Computed values

Within r2SCAN+rVV10 with HSE06 band edges, single-layer GeS on a Re (0001) electrode (remark: the sheet didn't stay whole; this method failed a lab check: a barrier's change between two contacts, against spectra) is found to have an electron barrier of 0.855 eV and a hole barrier of 1.545 eV. Within r2SCAN with HSE06 band edges, 3C-SiC (100) covered by ZrCr2 (remark: this method failed its lab check) is found to have an electron barrier of 0.65 eV and a hole barrier of 1.57 eV. Within r2SCAN with HSE06 band edges, 3C-SiC (100) covered by TaIr3 (remark: this method failed its lab check) is found to have an electron barrier of 0.75 eV and a hole barrier of 1.47 eV. AlGaN2 (000-1) covered by HfPd3 was studied in r2SCAN with HSE06 band edges (remark: this method failed its lab check), where its electron barrier equals 1.64 eV and its hole barrier equals 2.54 eV. Within r2SCAN+rVV10 with HSE06 band edges, the V3B4 (001)/GaS (0001) contact (remark: this method failed a lab check: a barrier's change between two metals on one substrate) is found to have an electron barrier of 0.42 eV and a hole barrier of 1.86 eV. the ZrRh3 (111)/BaGeO3 (001) contact was studied in r2SCAN+rVV10 with HSE06 band edges (remark: this method failed a lab check: a barrier's change between two metals on one substrate), where its electron barrier equals 0.52 eV and its hole barrier equals 4.98 eV. the ZrPtGe (100)/NaTmS2 (10-14) contact was studied in r2SCAN+rVV10 with HSE06 band edges (remark: this method failed a lab check: a barrier's change between two metals on one substrate; 4f levels left out), where its electron barrier equals 0.17 eV and its hole barrier equals 3.00 eV. the LaSb (100)/BeTe (100) contact was studied in r2SCAN+rVV10 with HSE06 band edges (remark: this method failed a lab check: a barrier's change between two metals on one substrate), where its electron barrier equals 1.52 eV and its hole barrier equals 0.86 eV. Ge (110) covered by PdSn4 was studied in r2SCAN with HSE06 band edges (remark: this method failed its lab check), where its electron barrier equals 0.66 eV and its hole barrier equals -0.01 eV. Within r2SCAN+rVV10 with HSE06 band edges, single-layer WS2 on a Mg (10-10) electrode (remark: this method failed a lab check: a barrier's change between two contacts, against spectra) is found to have an electron barrier of 0.394 eV and a hole barrier of 1.672 eV. the LaGa2 (0001)/rhombohedral Ga2O3 (0001) contact was studied in r2SCAN+rVV10 with HSE06 band edges (remark: this method failed a lab check: a barrier's change between two metals on one substrate), where its electron barrier equals -0.03 eV and its hole barrier equals 4.67 eV. Within r2SCAN with HSE06 band edges, Si (100) covered by Rh2Si, with Mg segregation (remark: this method failed its lab check) is found to have an electron barrier of 0.64 eV and a hole barrier of 0.48 eV. Within DFT (r2SCAN), TiC(111)/4H-SiC(0001) contact with interfacial Co_Ti substitution (3.05 x 10^14 cm^-2) (remark: the cell has a built-in field; a lone dopant may differ; an idealized interface; this method failed its lab check on Si and Ge) is found to have an electron barrier of 0.81 eV and a hole barrier of 1.79 eV. AlP (001) covered by ScPd2Ga was studied in r2SCAN with HSE06 band edges (remark: this method failed its lab check), where its electron barrier equals 0.28 eV and its hole barrier equals 1.98 eV. Within r2SCAN+rVV10 with HSE06 band edges, P-6m2 LiPd(0001) on R-3c GaF3(0001) (remark: this method failed a lab check: a barrier's change between two metals on one substrate) is found to have an electron barrier of 0.20 eV and a hole barrier of 7.56 eV. a film of Ir (111) on BeAl2O4 (100) was studied in r2SCAN+rVV10 with HSE06 band edges, where its electron barrier equals 5.67 eV. amorphous DyInO3 on Si was studied in r2SCAN with hybrid band edges (remark: a learned potential made the glass; this method failed its lab check; 4f levels left out), where its electron barrier equals -0.153 eV and its hole barrier equals 2.871 eV. Sn(100) on Sc2O3(110) (bixbyite structure) was studied in r2SCAN+rVV10 with HSE06 band edges, where its electron barrier equals 2.00 eV. α-Ga2O3 (0001) covered by PdSb2 was studied in r2SCAN with HSE06 band edges (remark: this method failed its lab check), where its electron barrier equals 1.90 eV and its hole barrier equals 2.72 eV. diamond (111) covered by La3In was studied in r2SCAN with HSE06 band edges (remark: this method failed its lab check), where its electron barrier equals 3.95 eV and its hole barrier equals 1.35 eV. P-3m1 PtSe2(0001) on Pm-3m RbHgF3(100) was studied in r2SCAN+rVV10 with HSE06 band edges (remark: this method failed a lab check: a barrier's change between two metals on one substrate), where its electron barrier equals 1.29 eV and its hole barrier equals 0.94 eV. amorphous Hf0.8Si0.2O1.45N0.36 on 4H-SiC was studied in r2SCAN with hybrid band edges (remark: a learned potential made the glass; this method failed a lab check: barrier for electrons), where its electron barrier equals 0.734 eV. GaN (10-10) covered by Pd was studied in r2SCAN with HSE06 band edges (remark: this method failed its lab check), where its electron barrier equals 1.60 eV and its hole barrier equals 1.55 eV. As measured, Pd on GaN has a Schottky barrier for electrons of 0.91 eV (chemically cleaned, air-exposed surface, I-V) and a Schottky barrier for holes of 1.5 eV (chemically cleaned, air-exposed surface, SXPS). the WSi2 (101)/Ba2TiO4 (010) contact was studied in r2SCAN+rVV10 with HSE06 band edges (remark: this method failed a lab check: a barrier's change between two metals on one substrate), where its electron barrier equals 3.14 eV and its hole barrier equals 2.63 eV.